Computed values

[GGA-PBEsol] Ir in Fm3̄m, random substitution of iridium by ruthenium, 25.0 per 100 lattice sites: typical nearest-neighbor distance d(Ru–Ru) = 2.66 Å, typical distance d(Ru–Ir) to the closest Ir atom = 2.67 Å, typical nearest-neighbor distance d(Ir–Ir) = 2.68 Å